DFT results

[DFT-HSE06] MnLa₃PO₃Te (space group P4/nmm): crystal density = 6.06 g/cm^3
[DFT-r2SCAN] InZnSc (space group P6₃mc): crystal density = 6.21 g/cm^3, decomposition energy ΔEd (compound minus competing phases) = -40 meV per atom, E_coh = 3.11 eV atom⁻¹, Fermi-level density of states = 0.18 per eV per atom
[r2SCAN+rVV10] Fe₂CuO₂F₄ (space group P2₁/c): crystal density = 4.79 g/cm^3, E_coh = 4.63 eV atom⁻¹
[DFT-PBE] PbCuF8 (space group P-1): crystal density = 4.24 g/cm^3, decomposition energy ΔEd (compound minus competing phases) = 47 meV per atom, E_coh = 2.97 eV atom⁻¹